First-principles data

Cl12La7P [R-3]; r²SCAN+rVV10; in-plane (ab) hole effective mass 0.77 m_0; c-axis hole effective mass 1.0 m_0
Cs4Mo3O20U3 [P1]; DFT (r2SCAN); elastic stiffness constant C44 21.7 GPa; elastic stiffness constant C55 11.0 GPa; elastic stiffness constant C66 8.4 GPa; elastic stiffness constant C14 -0.3 GPa; elastic stiffness constant C15 5.4 GPa; elastic stiffness constant C16 0.3 GPa
Sr2Au3Ga4Sb [P-4m2]; DFT (r2SCAN); ε_2^inter(3 eV) 13; ε_2^inter(5 eV) 4.8
In6Se7 [P21/m]; r²SCAN+rVV10; elastic stiffness constant C44 26.9 GPa; elastic stiffness constant C55 16.0 GPa; elastic stiffness constant C66 25.3 GPa; elastic stiffness constant C15 1.2 GPa; elastic stiffness constant C25 1.6 GPa; elastic stiffness constant C35 0.2 GPa
Ag2FePd4 [R-3m]; DFT (r2SCAN); worst-axis resistivity scaling figure of merit ρ_0 × λ 25.6 ×10⁻¹⁶ Ω m²
Bi2La4Sn [I-42d]; r²SCAN+rVV10; m(La) 0.19 μ_B; m(Sn) -0.05 μ_B
AlPoSi [R-3m]; r²SCAN+rVV10 shifted to the HSE06 gap; calculated excess of the optical onset over the energy gap 0.86 eV; lowest photon energy with direct absorption coefficient α_dir ≥ 10 μm⁻¹ 2.69 eV; direct contribution to the absorption coefficient at 589 nm 0.81 per μm; η_max of an ideal 0.5 μm thick solar cell (direct transitions only) 11.9 %
Cl2H2MgMnO2 [P3m1]; hybrid DFT (HSE06); calculated band gap 4.79 eV
Sc3VO [P4/mmm]; DFT (r2SCAN); Fermi-level DOS projected onto Sc 3d orbitals (per eV per Sc atom) 0.62; Fermi-level DOS projected onto V 3d orbitals (per eV per V atom) 0.33; Fermi-level DOS projected onto O 2p orbitals (per eV per O atom) 0.011
Bi2Pd6Sn [I4mm]; DFT (r2SCAN); worst-axis resistivity scaling figure of merit ρ_0 × λ 34.9 ×10⁻¹⁶ Ω m²
Ba6Pt2AgAu [R3]; DFT (r2SCAN); bare plasma frequency ω_pl 1.55 eV; Fermi velocity v_F (rms) 2.99 ×10⁵ m/s; product of resistivity and mean free path 65.3 ×10⁻¹⁶ Ω m²; ħω_p,min 1.54 eV; maximum plasma frequency 1.58 eV; electrical resistivity times electron mean free path (ρ·λ) for transport along the best axis 64.1 ×10⁻¹⁶ Ω m²
AsF5OTl2 [I4mm]; hybrid DFT (HSE06); calculated band gap 4.55 eV
CoGa4Ru3 [P4/mmm]; DFT (r2SCAN); V/N 13.1 A^3/atom
CaMg2Y [Fm-3m]; DFT (r2SCAN); bare plasma frequency ω_pl 4.43 eV; Fermi velocity v_F (rms) 5.41 ×10⁵ m/s; product of resistivity and mean free path 14.3 ×10⁻¹⁶ Ω m²
Hf3Si [Pm-3n]; DFT (r2SCAN); L* 80; color coordinate a* 0.00; CIE 1976 b* coordinate 4; CIELAB chroma C* 4
AsFeTa4 [P4/mcc]; DFT (r2SCAN); ρ_calc 14.5 g/cm3
Cu2F5 [C2/c]; DFT (r2SCAN); K_0 70 GPa
Pt3CuAg2 [P-3m1]; DFT (r2SCAN); free-carrier plasma energy without interband screening 6.98 eV; lowest of the three principal unscreened plasma energies 5.13 eV; lowest volume plasmon energy E_p 22.36 eV; quasi-static Q_LSPR (−ε_1/ε_2) at 633 nm 0.62; total solar absorptance of an opaque surface 30 %; luminous transmittance of a 10 nm thick film 28 %
CoO4Rb3 [Imm2]; r²SCAN+U; average Bader volume per Rb atom 26.7 Å^3; average Bader volume per Co atom 8.3 Å^3; average Bader volume per O atom 18.1 Å^3
AlCuVZn [P4mm]; DFT (r2SCAN); intensity reflection coefficient at 450 nm 56 %; intensity reflection coefficient at 550 nm 59 %; intensity reflection coefficient at 633 nm 58 %; intensity reflection coefficient at 650 nm 59 %
Tl3CrBr6 [P21/c]; r²SCAN+U+rVV10; electron effective mass m_e* along the b direction 1.0 m_0; electron effective mass in a direction tilted 5 degrees from the a axis 1.6 m_0; effective mass of electrons at an angle of 5° to the normal of the ab plane 4.2 m_0
Y2CoRhB2N2 [P-4m2]; DFT (r2SCAN); enthalpy of formation -1.22 eV per atom
Ba2Cu3RhF12 [R-3m]; r²SCAN+U; minimum copper–fluorine bond distance d_min 1.93 Å; minimum rhodium–fluorine bond distance d_min 1.97 Å; minimum barium–fluorine bond distance d_min 2.74 Å
strontium chromate [I41/amd]; r²SCAN shifted to the HSE06 gap; real part of the refractive index at 589 nm with the electric field perpendicular to c 2.01; RI at 589 nm (along c) 2.12; vs lab value: SrCrO4 (P21/c): refractive index = 2.01